Within PBEsol, CuHg2BS4 (I-4) (+1.5% uniaxial strain along [100]) is found to have an average volume per atom of 19 A^3/atom.
AlIrHfBa (#216) was studied in r2SCAN (remark: doubtful), where its formation energy per atom equals 0.1 eV atom⁻¹.
ScGa4YN6 (#156) was studied in HSE06, where its theoretical band-gap energy equals 3.1 eV.
Sn2GePb5 (Pm) was studied in PBEsol, where its formation energy per atom equals 0.2 eV atom⁻¹.
Within PBEsol, CaCsCO3F (#187) is found to have a B_0 of 54 GPa.
Within PBEsol, RuRb4O4 (#12) (shear strain of +1.12% between the [100] and [010] directions) is found to have a frequency of the lowest Γ-point optical mode (negative values denote imaginary frequencies) of 73.38 cm-1.
Within GFN1-xTB (tight binding), Ga7P3As3Sb (#160) is found to have a B_0 of 61 GPa.
Within HSE06, CdKSbBrCl5 (#1) (remark: doubtful: it includes the strain energy of another functional's geometry) is found to have a mixing energy relative to KCdSbCl6 and KCdSbBr6 in the P312 structure of 0.428 meV atom⁻¹.